Computed values

tetragonal As4 Cd1 Ge2 Zn1 (I-4) was studied in r²SCAN, where its lowest q = 0 optical phonon frequency ν_opt (minus sign if imaginary) equals 58.42 cm^-1.

rhombohedral C2 Hf2 Zr1 (R-3m) was studied in PBEsol, where its lowest q = 0 optical phonon frequency ν_opt (minus sign if imaginary) equals 92.40 cm^-1, its phonon contribution to the basal-plane electrical resistivity at 300 K equals 16.90 μΩ·cm, its e-ph resistivity at 300 K (I ∥ c) equals 30.12 μΩ·cm, its λ_e-ph equals 0.208 and its mean free path of electrons at 300 K equals 10.36 nm.

Within PBEsol, monoclinic Mg1 Pb2 Se6 Sn3 (C2/m) is found to have a lowest q = 0 optical phonon frequency ν_opt (minus sign if imaginary) of 35.02 cm^-1.

Within HISS, tetragonal C1 Pb2 (I-4m2) is found to have a lowest q = 0 optical phonon frequency ν_opt (minus sign if imaginary) of -30.39 cm^-1.

Within PBEsol, orthorhombic Cd1 Hg3 S1 Te3 (Amm2) (under biaxial strain of -0.8% in the (001) plane) is found to have a lowest q = 0 optical phonon frequency ν_opt (minus sign if imaginary) of 13.25 cm^-1.

orthorhombic Nb1 Ti2 (Cmcm) was studied in MACE-MPA-0 (machine-learned potential), where its lowest q = 0 optical phonon frequency ν_opt (minus sign if imaginary) equals -45.51 cm^-1.

Within r²SCAN, monoclinic Cd3 Mg1 O1 Te3 (Pm) is found to have a lowest q = 0 optical phonon frequency ν_opt (minus sign if imaginary) of -84.40 cm^-1.

Within r²SCAN, 6H-SiC (under biaxial strain of +1% in the (10-10) plane) is found to have a lowest q = 0 optical phonon frequency ν_opt (minus sign if imaginary) of 145.6 cm^-1, an average high-frequency dielectric constant of 6.657 and a directionally averaged long-wavelength refractive index of 2.580. In the lab, unstrained SiC (6H, P63mc) shows an electronic permittivity of 6.52. In the lab, unstrained SiC (α, 6H, P63mc) shows a refractive index of 2.67.

Within r²SCAN, trigonal S1 Zn1 (P3m1) is found to have a lowest q = 0 optical phonon frequency ν_opt (minus sign if imaginary) of 33.87 cm^-1, an average high-frequency dielectric constant of 5.408, a directionally averaged long-wavelength refractive index of 2.326 and a refractive index difference n_e − n_o of 0.011. When S1 Zn1 (phase not stated) is measured, the electronic permittivity is 5.13 (square of refractive index) and the refractive index is 2.26 (below the gap). When S1 Zn1 (wurtzite, P63mc) is measured, the size of the birefringence is 0.02.

Within PET-OMAD-S (machine-learned potential), hexagonal Al4SiC4 ((0001) biaxial strain, ε_∥ = +1.5%, ε_⊥ = 0) is found to have a lowest q = 0 optical phonon frequency ν_opt (minus sign if imaginary) of 79.41 cm^-1.

monoclinic Se8 Sn3 Ti1 (P2/m) (ε_[100] = +2.4%, uniaxial) was studied in rVV10, where its lowest q = 0 optical phonon frequency ν_opt (minus sign if imaginary) equals -70.66 cm^-1.

Within r²SCAN, orthorhombic C1 Hf3 Si1 (Cmcm) is found to have a lowest q = 0 optical phonon frequency ν_opt (minus sign if imaginary) of 96.47 cm^-1.

rhombohedral Bi2 Ge1 Sn1 Te5 (R3m) was studied in rVV10, where its lowest q = 0 optical phonon frequency ν_opt (minus sign if imaginary) equals 22.23 cm^-1.

Within PBEsol, β-MoB (Cmcm) (under biaxial strain of +2.4% in the (100) plane) is found to have a lowest q = 0 optical phonon frequency ν_opt (minus sign if imaginary) of 196.3 cm^-1.

Within HISS, Hf2CSb (P63/mmc) is found to have a lowest q = 0 optical phonon frequency ν_opt (minus sign if imaginary) of 62.27 cm^-1.

Within PBEsol, orthorhombic La1 Ni2 Zr1 (Amm2) is found to have a lowest q = 0 optical phonon frequency ν_opt (minus sign if imaginary) of 86.44 cm^-1.

Within HSE06, trigonal Al1 As2 Ba1 O8 (P-3m1) (with the lattice vectors of BaAlP2O8) is found to have a lowest q = 0 optical phonon frequency ν_opt (minus sign if imaginary) of -157.6 cm^-1.

orthorhombic As2 In5 P1 Sb2 (Imm2) (shear strain of +1.2% between the [100] and [001] directions) was studied in PET-MAD-S 1.6 (machine-learned potential), where its lowest q = 0 optical phonon frequency ν_opt (minus sign if imaginary) equals 39.59 cm^-1.

monoclinic Ba2 Ge3 Rh2 Si3 (C2) (ε_[001] = -1.5%, uniaxial) was studied in PET-OMAD-S (machine-learned potential), where its lowest q = 0 optical phonon frequency ν_opt (minus sign if imaginary) equals 78.67 cm^-1.

Within PBEsol, Si4GeSn3 (Cmm2) (+4.5% biaxial strain in the (001) plane, other dimensions held) is found to have a lowest q = 0 optical phonon frequency ν_opt (minus sign if imaginary) of 61.26 cm^-1.

Within MACE-MPA-0 (machine-learned potential), Ag3SbTe4 (I-42m) is found to have a lowest q = 0 optical phonon frequency ν_opt (minus sign if imaginary) of 28.24 cm^-1.

Within r²SCAN, NiAs-type TiSe (under biaxial strain of -2% in the (11-20) plane) is found to have a lowest q = 0 optical phonon frequency ν_opt (minus sign if imaginary) of 176.1 cm^-1.

Within PET-MAD-S 1.6 (machine-learned potential), Sr2AuAs (R-3m) is found to have a lowest q = 0 optical phonon frequency ν_opt (minus sign if imaginary) of 52.76 cm^-1.

tetragonal F4 Fe1 Li1 (I-4) was studied in PBEsol, where its lowest q = 0 optical phonon frequency ν_opt (minus sign if imaginary) equals 15.96 cm^-1.

Within r2SCAN+D3(BJ), rhombohedral C1 O1 S1 (R3m) is found to have a lowest q = 0 optical phonon frequency ν_opt (minus sign if imaginary) of 107.0 cm^-1.

tetragonal Cu1 Ga1 Ta4 (I422) was studied in PBEsol, where its lowest q = 0 optical phonon frequency ν_opt (minus sign if imaginary) equals 80.87 cm^-1.

hexagonal Ga1 Hf1 Pt2 (P63/mmc) was studied in HSEsol, where its lowest q = 0 optical phonon frequency ν_opt (minus sign if imaginary) equals 65.43 cm^-1.

tetragonal Ga2 Ge1 Mg1 N4 (I-42m) was studied in PET-MAD-S 1.6 (machine-learned potential), where its lowest q = 0 optical phonon frequency ν_opt (minus sign if imaginary) equals 207.5 cm^-1.

Within PBEsol, tetragonal Ca1 F1 H2 Rb1 (P4/mmm) (ε_[100] = -0.8%, uniaxial) is found to have a lowest q = 0 optical phonon frequency ν_opt (minus sign if imaginary) of 66.77 cm^-1, an average high-frequency dielectric constant of 2.899 and a directionally averaged long-wavelength refractive index of 1.703.

Within PET-OMat-S (machine-learned potential), Ta5Fe (P4/mmm) (-2.4% biaxial strain in the (100) plane) is found to have a lowest q = 0 optical phonon frequency ν_opt (minus sign if imaginary) of 51.01 cm^-1.

Within SevenNet-0 (machine-learned potential), cubic Fe2 Ge1 In1 (Fm-3m) (remark: not the ground state) is found to have a lowest q = 0 optical phonon frequency ν_opt (minus sign if imaginary) of 54.84 cm^-1.

cubic perovskite SrFeO3 (Pm-3m) (+4.5% uniaxial strain along [001], other dimensions held) was studied in r²SCAN, where its lowest q = 0 optical phonon frequency ν_opt (minus sign if imaginary) equals -60.95 cm^-1.